Task: estimate the HISS result for the (110) surface plane of V8Au (I4/mmm) (12.5 Å thick film).
Answer: work function Φ 4.59 eV

Task: estimate the MVS result for the (110) surface plane of ordered PdIn0.5Ga0.5 (P4/mmm) (4.3 Å thick film).
Answer: work function Φ 4.58 eV

Q: What does r2SCAN+SOC give for the (110) surface plane of PtGaGe (F-43m) (10.5 Å thick film)?
A: The work function Φ is 4.84 eV.

Q: What does r2SCAN give for a (100) film of Ca2Pd2Cu (about 7 Å thick, orientation given in the ordered crystal's axes, with magnesium in place of the outermost calcium)?
A: The work function Φ is 4.07 eV.